Calculated properties

At the hybrid DFT (HSE06) level, Bi2InS4Cl (C2/m, no. 12) (remark: doubtful: it relaxed to a cell whose proportions differ from the given one's by over 8%) shows a computed band gap of 2.6 eV.
At the DFT (LDA) level, HfCoAs (Pnma) (remark: doubtful: it includes the strain energy of another functional's geometry) shows a ΔEf of -0.9 eV/atom.
At the PET-OMat-S (machine-learned potential) level, Ti2AgAu3 (Imma, no. 74) shows a VRH shear modulus G of 38.26 GPa, a polycrystalline Young's modulus (Hill) of 103.6 GPa, a highest Γ-point phonon frequency of the simulation cell of 262.6 cm^-1, a Poisson's ratio (Voigt–Reuss–Hill average) of 0.354, an aggregate compressional wave velocity VP of 3.673 km/s and a polycrystalline transverse sound velocity of 1.744 km/s.
According to hybrid DFT (HSE06), a (10-10)-oriented surface of AgCrTe2 (R-3m, no. 166) (5.7 Å film) has a work function φ of 5.2 eV.
According to vdW-DF-cx, neutral antisite aluminum on the cobalt sublattice (Al_Co) in CoAl3 (Cmcm, no. 63) (24-atom cell) has a density of electronic states g(E) within roughly 0.4 eV on either side of the Fermi level of 0.340 states/eV per atom.
At the r²SCAN+D3(BJ)-ATM level, MgCuP (P63mc, no. 186) shows a hole effective mass (harmonic mean over directions) of 0.283 mₑ.
According to DFT-PBEsol, a (100)-oriented surface of LiVF6 (C2/m, no. 12) (11.3 Å film) has an EA of 6.9 eV.
According to r²SCAN+rVV10, Al (remark: doubtful: the k-mesh, or the interpolation on it, may be too coarse) has a density of electronic states g(E) within roughly 0.4 eV on either side of the Fermi level of 0.378 states/eV per atom.
At the hybrid DFT (HSE06) level, a neutral selenium-site vacancy (V_Se) (next to 4 Sr and 2 Y) in Sr4YSe5 (I4/m, no. 87) (30-atom cell) shows a density of electronic states g(E) within roughly 0.4 eV on either side of the Fermi level of 0.283 states/eV per atom.
At the hybrid DFT (HSE06) level, MgTl2SiTe4 (I-42m, no. 121) shows a computed widest DOS gap near the Fermi level EF of 0.907 eV and a computed E_gap (HOMO-LUMO) of 0.907 eV.
According to PET-OMat-S (machine-learned potential), Ir2CoPt (P4mm) has a ΔEf of 0.0 eV/atom.
At the DFT (r2SCAN) level, Li substituting for B (site 2 of 4) in B3Si (Imma) (1 in 48) shows a lattice parameter along the a axis of 8.336 Å, a cell length b of 12.70 Å, a c lattice constant of 6.203 Å, a mean distance between the dopant and its 6 nearest neighbours of 2.298 Å and a volume change per atom of 0.753 %.